Task: estimate the DD-r2SCANH result for tetragonal Na2H4AlO4Cl [P4/nmm, no. 129].
Answer: computed minimum direct energy gap 9.076 eV

Q: What does DFT-LDA give for Au2Al2C3 [R3m] (at 4.5 GPa)?
A: The DOS within ~0.2 eV of E_F is 0.394 states/eV per atom.

Q: What does BLYP+U+D4 give for monoclinic ordered Mg0.25Zn0.75Se [Pm, no. 6]?
A: The volume is 23.9 Å³/atom.

Q: What does GGA-PBEsol give for orthorhombic BaCuSn2 [Cmcm, no. 63]?
A: The DOS within ~0.2 eV of E_F is 0.438 states/eV per atom, the polycrystalline shear modulus in the Voigt-Reuss-Hill approximation is 30.36 GPa, the VRH Young's modulus is 76.60 GPa, the ν_H is 0.262, the longitudinal wave speed c_L in a polycrystal is 3.688 km/s and the polycrystalline transverse sound velocity is 2.096 km/s.